Q: What does r2SCAN+rVV10 give for wurtzite CuBr, 180° domain wall, (10-10) wall plane (IDB* boundary on {10-10}, -3% equibiaxial strain ⊥ c)?
A: The avg. Cu bond length, mid-domain is 2.416 Å and the average copper bond length at the domain wall is 2.478 Å.